{"formula": "NiAl", "sg": "Pm-3m", "case": "free-standing 1.29 nm thick (100) film, 9 atomic layers thick, Al-terminated top and bottom, top side covered with 6.1 ordered F adatoms per nm²", "xc": "RPBE on rescaled r²SCAN geometries", "remark": "this method missed its lab check on elements' work functions", "electron work function W, mean of the top and bottom sides [eV]": 4.87}
{"formula": "gas-phase reaction BH3(py) → BH3 + pyridine", "case": "py: pyridine", "xc": "a collision-limit estimate on PBE0-D3(BJ)", "remark": "not checked against measurements", "upper bound on log10(k∞/s⁻¹) at 200 °C": 0.6, "upper bound on log10(k∞/s⁻¹) at 300 °C": 3.5, "upper bound on log10(k∞/s⁻¹) at 400 °C": 5.6}
{"formula": "the gas-phase reaction CH3C(CH2)NC(CH3)NCCH2 → CH3C(CH2)NCCH2 + CH2CNH", "xc": "RPBE//PBE0-D3(BJ)", "remark": "not checked against measurements", "ΔH_rxn at 298 K [kJ mol⁻¹]": 82.9}
{"formula": "amorphous 2:2:1 indium-gallium-zinc oxide", "case": "O atom (bonded to 2 In and 2 Ga at 2.09 to 2.25 Å), quenched sample no. 7, free of defects", "xc": "DFT-r2SCAN", "remark": "such values missed their lab check; a learned potential made the glass", "C_Q(¹⁷O) [MHz]": 3.02, "electric field gradient asymmetry parameter": 0.21}
{"formula": "β-SiC", "case": "B_C center, 3C polytype, charge +1, spin 1, about C3v symmetry, nucleus: Si with 3 C at 1.86 to 1.88 Å and 1 B at 2.02 Å, 2.02 Å from the atom with the most spin, mean of 3 alike", "xc": "r²SCAN on HSE06 geometries", "remark": "the ground state is unsure", "local spin population from Voronoi analysis [electrons]": 0.078}
{"formula": "transition-state structure for H diffusing into the Cu(111) slab", "case": "H coverage 2.0 atoms/nm², between the most stable subsurface sites at depths of up to 2.15 Å and 2.15–4.3 Å", "xc": "rev-vdW-DF2", "maximum relaxation distance of any host atom [angstrom]": 0.17, "lattice distortion energy of the host [eV]": 0.22}
{"formula": "amorphous 2:3:1 indium-gallium-zinc oxide", "case": "In atom (bonded to 6 O; 3.02 Å from the defect) at interstitial H (charge -1; as H on metal; nearest metals Ga at 1.6 Å, Zn at 1.7 Å, Ga at 2.5 Å, Ga at 3.0 Å and In at 3.0 Å)", "xc": "DFT-r2SCAN", "remark": "not checked against measurements; a learned potential made the glass; usually not the lowest form at this charge; includes a lasting rearrangement of the glass; without the cell's charged background, about 0.2 eV higher per unit of positive charge; with the core hole its sign may differ", "In 1s BE shift (initial state only) vs. mean In BE of the defect-free film [eV]": -0.10, "ΔEB(In 1s, initial state) with respect to the same site in the defect-free cell [eV]": -0.06}
{"formula": "low-density amorphous InGaZnO4 (5.53 g/cm³)", "case": "O atom (bonded to 1 Ga and 2 Zn at 1.83 to 2.10 Å), quenched sample no. 8, free of defects", "xc": "HSE06 on r²SCAN geometries", "remark": "such values missed their lab check; a learned potential made the glass; the sign means little, as η is near 1", "C_Q(¹⁷O) [MHz]": 5.27}